Calculated properties

With EAM (force field), we obtain for MoPt4Ni3 (I4/mmm) an elastic stiffness coefficient c<sub>44</sub> of 87.33 GPa, a ν (Hill average) of 0.384, a longitudinal sound velocity v<sub>l</sub> (polycrystalline) of 4.120 km/s, a S-wave velocity of the polycrystalline material of 1.788 km/s and an elastic-constant Debye temperature T<sub>D</sub> of 253.3 K.
With r²SCAN+rVV10, we obtain for trigonal ordered Sn<sub>0.75</sub>Si<sub>0.75</sub>Ge<sub>0.5</sub>C (P3m1, no. 156) (3 GPa) a lattice parameter a of 3.328 Å, a cell length c of 20.26 Å, a density ρ of 5.414 g cm⁻³, a nearest-neighbor distance averaged over all atoms of 2.052 Å, a shortest Sn–neighbor distance in the first coordination shell of 2.073 Å and a longest Sn–neighbour distance in the first coordination sphere of 2.247 Å.
With PBEsol, we obtain for rhombohedral Co1 Ir2 Zr4 (R-3m, no. 166) a density of states N(E) averaged over approximately E<sub>F</sub> ± 0.2 eV of 0.718 states/eV per atom, a spin polarisation of the electronic states near the Fermi level of 20.51 % and a maximum spin magnetic moment on a single atom of 0.906 μ_B.
Calculations on trigonal K2 Na1 O9 Ta3 (P-3m1, no. 164) with r2SCAN yield a theoretical band gap of 2.64 eV.